We ran DFT-HSE06 on MgZrZn₂ (No. 123) (remark: doubtful: it includes the strain energy of another functional's geometry) and found that its formation energy per atom is -0.2 eV per atom.

We ran N12 on AgCuIn₂Te₂S₂ (No. 42) and found that its formation energy per atom is -0.3 eV per atom.

We ran MACE-MPA-0 (machine-learned potential) on Ga₃AlBAs₅ (No. 8) and found that its formation energy per atom is -0.2 eV per atom.

When Y₂Rh₃Cu (No. 166) is calculated with r²SCAN+SOC (remark: doubtful: it includes the strain energy of another functional's geometry), the formation energy per atom is -0.7 eV per atom.